Computed values

With DD-PBE0 on HSE06 geometries, we obtain for In on Si's site next to interstitial Si in diamond cubic Si (Fd-3m) (charge 0, spin 1/2, about Cs symmetry, nucleus: Si with 6 Si at 2.46 to 2.80 Å and 1 In at 2.52 Å, part of the defect and with the most spin) (remark: probably depends on the cell's size; the isotropic part lacks core polarization) an isotropic ²⁹Si hyperfine coupling a of -20.8 MHz and an axial ²⁹Si hyperfine coupling b (A∥ = a + 2b) of -15.9 MHz.